Computed values

lithium lead fluoride Li2PbF6 (P-31m), (11-20) slab, thickness t = 10.1 Å; DFT (r2SCAN); EA: 7.17 eV
Sr2CuCrO3S (P4/nmm), (100) slab, thickness t = 7.7 Å; hybrid DFT (HSE06); EA: 1.82 eV
BiSeBr, arsenic on the selenium site (AsSe) in a sheet, 1/12 substitution; DFT (r2SCAN) (remark: doubtful); EA: 5.86 eV
14H-PbI2 (P3m1), sheet, 3 layers; r²SCAN+rVV10+SOC; EA: 4.40 eV
Cd2ZnS2Te (Imm2), (100) surface, 8.3 Å film; DFT (LDA); EA: 4.40 eV
Cd2Zn2S3Te (R3m), (11-20) slab, thickness t = 6.1 Å; GAM; EA: 3.75 eV
calcium gold arsenide CaAuAs (P63mc), (11-20) slab, thickness t = 11.0 Å; DFT (PBEsol); EA: 3.52 eV
cadmium mercury telluride Cd2HgTe3 (Cmc21), (100) slab, thickness t = 13.8 Å; DFT (r2SCAN); EA: 4.05 eV